Crystal; Space group; System; Method; Ionisation energy [eV]
Rb4CaBr6; R-3c; (11-20) surface, ending in 2 Rb over 2 Br, from the bulk band edges; r²SCAN+rVV10; 6.09